HSE06 on r2SCAN+rVV10 geometries predicts that wurtzite-type ZnO with sodium substituted on 4.17% and scandium on 4.17% of the cation sites (cell relaxed to zero stress, single Zn₄₄Na₂Sc₂O₄₈ SQS, lowest-energy polarization inversion path found with no imposed uniformity, 48 f.u.) (remark: not checked against measurements) has a switching barrier of 52.5 meV per formula unit.
r²SCAN predicts that Y-doped polar orthorhombic Hf₀.₅Zr₀.₅O₂ (Pca2₁) with Y on 6.25% of cation sites and charge-compensating vacancies on 1.56% of O sites (fully relaxed, one Hf₁₅Zr₁₅Y₂O₆₃ SQS, uniform shift-across (SA) switching path through Pbcm, O passing through the cation planes) (remark: not checked against measurements) has a switching barrier of 158.2 meV per formula unit, an energy of the reversed state relative to the start, with the dopants left in place of 3.7 meV per formula unit and a spontaneous polarization (half the charge switched along c) of 67.7 μC/cm².
LDA predicts that HfO₂ (polar orthorhombic, No. 29) doped with Lu and Ta on 12.5% and 12.5% of the cation sites respectively (cell relaxed to zero stress, single Hf₂₄Lu₄Ta₄O₆₄ SQS, lowest-energy polarization inversion path found with no imposed uniformity, 32 f.u.) (remark: not checked against measurements) has a switching barrier of 51.2 meV per formula unit.
GGA-PBEsol predicts that ZrO₂ (polar orthorhombic, No. 29) doped with Lu and Nb on 12.5% and 12.5% of the cation sites respectively (cell relaxed to zero stress, single Zr₂₄Lu₄Nb₄O₆₄ SQS, lowest-energy polarization inversion path found with no imposed uniformity, 32 f.u.) (remark: not checked against measurements) has a switching barrier of 25.8 meV per formula unit.
GGA-PBEsol gives the polar Pca2₁ phase of ZrO₂ with 6.25 cat.% Ce ((111) film, εxx = εyy = -2%, single SQS cell (Zr₃₀Ce₂O₆₄), lowest unconstrained switching pathway found, 32 f.u. switched) (remark: not checked against measurements) a switching barrier of 14.6 meV per formula unit.
r2SCAN+rVV10 predicts that Pca21-phase ZrO₂ doped with 3.12% Y and 3.12% Sc (cation-site basis) and containing 1.56% compensating O vacancies (O-site basis) (fully relaxed, one Zr₃₀YScO₆₃ SQS, uniform shift-across (SA) switching path through Pbcm, O passing through the cation planes) (remark: not checked against measurements) has a switching barrier of 133.0 meV per formula unit, an energy of the reversed state relative to the start, with the dopants left in place of 2.3 meV per formula unit and a spontaneous polarization (half the charge switched along c) of 66.3 μC/cm².
LDA gives polar orthorhombic (Pca21) HfO2 with V on 3.12% of the cation sites and N on 1.56% of the anion sites (stress-free, one quasi-random Hf31VO63N cell, lowest unconstrained path found for polarization reversal in 32 formula units) (remark: not checked against measurements) a switching barrier of 57.1 meV per formula unit.
HSE06 on r2SCAN+rVV10 geometries predicts that Sc-doped polar orthorhombic ZrO₂ (Pca2₁) with Sc on 12.5% of cation sites and charge-compensating vacancies on 3.12% of O sites (stress-free, one Zr₂₈Sc₄O₆₂ SQS, homogeneous ferroelectric reversal along the tetragonal-mediated path) (remark: not checked against measurements; the polar phase is strongly distorted; the path passes a structure below both polar states) has a switching barrier of 11.6 meV per formula unit.
r2SCAN+rVV10 gives Ba-doped polar orthorhombic ZrO₂ (Pca2₁) with Ba on 3.12% of cation sites and charge-compensating vacancies on 1.56% of O sites ((001) thin film, in-plane biaxial strain 0%, one Zr₃₁BaO₆₃ quasirandom supercell, homogeneous ferroelectric switching along the Pbcm path in which O²⁻ penetrates the cation planes) (remark: not checked against measurements) a switching barrier of 128.0 meV per formula unit, an energy of the reversed state relative to the start, with the dopants left in place of -0.1 meV per formula unit and a spontaneous polarization (half the charge switched along c) of 63.3 μC/cm².
r²SCAN predicts that polar orthorhombic (Pca21) ZrO2 with Sc on 6.25% of the cation sites and compensating vacancies on 1.56% of the O sites ((111) film at -3% biaxial strain, one quasi-random Zr30Sc2O63 cell, uniform polarization reversal through the tetragonal structure) (remark: not checked against measurements) has a switching barrier of 13.4 meV per formula unit, an energy of the reversed state relative to the start, with the dopants left in place of -2.5 meV per formula unit and a spontaneous polarization (half the charge switched along c) of 51.1 μC/cm².
r2SCAN+rVV10 gives Y-doped wurtzite AlN with Y on 4.17% of cation sites (cell relaxed to zero stress, single Al₄₆Y₂N₄₈ SQS, lowest-energy polarization inversion path found with no imposed uniformity, 48 f.u.) (remark: not checked against measurements) a switching barrier of 83.3 meV per formula unit.
GGA-PBEsol predicts that Y-doped polar orthorhombic ZrO₂ (Pca2₁) with Y on 6.25% of cation sites and charge-compensating vacancies on 1.56% of O sites ((111)-oriented film at -2% epitaxial strain, biaxial, one Zr₃₀Y₂O₆₃ special quasirandom structure, uniform switching in which polar layers become spacers and vice versa) (remark: not checked against measurements) has a switching barrier of 31.1 meV per formula unit, an energy of the reversed state relative to the start, with the dopants left in place of 20.0 meV per formula unit and a spontaneous polarization (half the charge switched along c) of 52.5 μC/cm².
LDA predicts that polar orthorhombic (Pca21) HfO2 with Ba on 3.12% of the cation sites and compensating vacancies on 1.56% of the O sites ((001) film at -2% biaxial strain, one quasi-random Hf31BaO63 cell, lowest unconstrained path found for polarization reversal in 32 formula units) (remark: not checked against measurements; the path passes a structure below both polar states) has a switching barrier of 31.3 meV per formula unit.
LDA gives polar orthorhombic (Pca21) Hf0.5Zr0.5O2 with La on 6.25% of the cation sites and compensating vacancies on 1.56% of the O sites ((111) film at +1% biaxial strain, one quasi-random Hf15Zr15La2O63 cell, uniform polarization reversal through the tetragonal structure) (remark: not checked against measurements; the tetragonal structure is no minimum here, so the path may pass by others) a switching barrier of 51.2 meV per formula unit, an energy of the reversed state relative to the start, with the dopants left in place of 35.4 meV per formula unit and a spontaneous polarization (half the charge switched along c) of 47.6 μC/cm².
GGA-PBEsol predicts that wurtzite AlN with Er on 50% of the cation sites (stress-free, one quasi-random Al24Er24N48 cell, uniform polarization reversal through the layered hexagonal structure) (remark: not checked against measurements) has a switching barrier of 108.2 meV per formula unit, an energy of the reversed state relative to the start, with the dopants left in place of 6.9 meV per formula unit and a spontaneous polarization (half the charge switched along c) of 85.9 μC/cm².
LDA predicts that wurtzite GaN with Zn on 8.33% of the cation sites and Si on 8.33% of the cation sites (stress-free, one quasi-random Ga40Zn4Si4N48 cell, lowest unconstrained path found for polarization reversal in 48 formula units) (remark: not checked against measurements) has a switching barrier of 109.5 meV per formula unit.